First-principles data

* tungsten silicide (space group I4/mmm), C11b phase, tensile loading in the [100] direction with the other stresses relaxed, hydrostatic pressure fixed at 4 GPa, stress and strain measured from the hydrostatically loaded state: r2SCAN (remark: past the first instability in r2SCAN) H(ε = 15%) − H(ε = 0) in tension 297.9 meV per atom, H(ε = 16.2%) − H(ε = 0) in tension 338.9 meV per atom, H(ε = 17.5%) − H(ε = 0) in tension 378.3 meV per atom